DFT results

According to r2SCAN + Kubo-Greenwood on PBEsol geometries, randomly placed P atoms on Ru sites in Ru (P63/mmc, no. 194) (3.1 defects per 100 lattice sites, static lattice, directionally averaged) (remark: not checked against measurements) has an electrical resistivity in the T → 0 limit of 25.6 μΩ·cm and a ρ_res/c (c = defect concentration) of 8.2 μΩ cm per % of sites.
According to RPBE on r2SCAN geometries, gold at the silicon position in NiSi (Pnma, no. 62) (Δμ_i ≤ 0 and vacancy E_f ≥ 0 as the only bounds on the rich limits, no limits from other compounds) (remark: not checked against measurements) has a dissolution energy of Au from bulk Au (Ni-rich) of 0.50 eV and a dissolution energy of Au from bulk Au (Si-rich) of 1.42 eV.